Cu3P in Pm-3m; optB88-vdW (remark: doubtful: the cell is unstable against strain in DFT); elastic constant C11 156.6 GPa; elastic constant C12 10.50 GPa; elastic constant C44 -3.27 GPa
CrNi4Se8 in F-43m, #216; PET-OMat-S (machine-learned potential) (remark: not the ground state); elastic constant C11 4.31 GPa; elastic constant C12 8.41 GPa; elastic constant C44 1.44 GPa
Sn3Pd3Cu4 in P3m1, #156; MACE-MPA-0 (machine-learned potential); elastic constant C11 78.67 GPa; elastic constant C12 92.95 GPa; elastic constant C13 64.12 GPa; elastic constant C33 110.8 GPa; elastic constant C44 17.33 GPa
Ag3TlHfS4 in P-43m; PET-OMAD-S (machine-learned potential); elastic constant C11 61.63 GPa; elastic constant C12 29.81 GPa; elastic constant C44 -0.61 GPa
bcc Pb; WC (remark: doubtful: the cell is unstable against strain in DFT); elastic constant C11 32.56 GPa; elastic constant C12 54.39 GPa; elastic constant C44 20.24 GPa
BiSrSbB2O7 in R3, #146; MACE-MPA-0 (machine-learned potential); elastic constant C11 -67.32 GPa; elastic constant C12 269.6 GPa; elastic constant C13 50.19 GPa; elastic constant C33 129.7 GPa; elastic constant C44 -30.68 GPa
In5Hf4Zn in P4/mmm, #123; MACE-MPA-0 (machine-learned potential) (remark: doubtful: the cell is unstable against strain in DFT); elastic constant C11 150.3 GPa; elastic constant C12 53.89 GPa; elastic constant C13 71.64 GPa; elastic constant C33 112.1 GPa; elastic constant C44 -97.93 GPa
ScLiO2 in R-3m, #166; HSE (remark: doubtful: the cell is unstable against strain in DFT); elastic constant C11 237.6 GPa; elastic constant C12 65.80 GPa; elastic constant C13 46.66 GPa; elastic constant C33 308.4 GPa; elastic constant C44 -11.70 GPa
RuTi3 in Pm-3n, #223; GGA-PBEsol (remark: doubtful: the cell is unstable against strain in DFT); elastic constant C11 154.6 GPa; elastic constant C12 171.5 GPa; elastic constant C44 -257.4 GPa
Mg4NaPAs2 in P4/mmm, #123; GGA-PBEsol (remark: doubtful: the cell is unstable against strain in DFT); elastic constant C11 88.33 GPa; elastic constant C12 15.19 GPa; elastic constant C13 8.54 GPa; elastic constant C33 51.57 GPa; elastic constant C44 -14.19 GPa
AlPt3Mn2 in P4mm, #99; PET-OMat-S (machine-learned potential); elastic constant C11 123.7 GPa; elastic constant C12 154.2 GPa; elastic constant C13 111.2 GPa; elastic constant C33 246.7 GPa; elastic constant C44 63.93 GPa
TlAt in Fm-3m, #225; PET-MAD-S 1.6 (machine-learned potential); elastic constant C11 32.80 GPa; elastic constant C12 7.13 GPa; elastic constant C44 -0.58 GPa
Ag4SF2 in I4/mmm, #139; SevenNet-l3i5+D3(BJ) (machine-learned potential); elastic constant C11 93.61 GPa; elastic constant C12 28.17 GPa; elastic constant C13 18.63 GPa; elastic constant C33 82.35 GPa; elastic constant C44 -5.64 GPa
NiAuAgIn in F-43m; MACE-MPA-0 (machine-learned potential); elastic constant C11 112.0 GPa; elastic constant C12 115.8 GPa; elastic constant C44 48.07 GPa
InTe2 in P-3m1, #164; MACE-MPA-0 (machine-learned potential); elastic constant C11 54.16 GPa; elastic constant C12 28.71 GPa; elastic constant C13 29.96 GPa; elastic constant C33 48.92 GPa; elastic constant C44 -9.03 GPa
V2PdLi in P4/mmm; PET-OMat-S (machine-learned potential) (remark: doubtful: the cell is unstable against strain in DFT); elastic constant C11 112.7 GPa; elastic constant C12 169.5 GPa; elastic constant C13 96.16 GPa; elastic constant C33 178.3 GPa; elastic constant C44 60.05 GPa